{"compound": "ordered Sn0.2Si0.8C", "space_group": "Cm, #8", "method": "optB88-vdW", "remark": "doubtful: it includes the strain energy of another functional's geometry", "formation energy [eV per atom]": 0.0}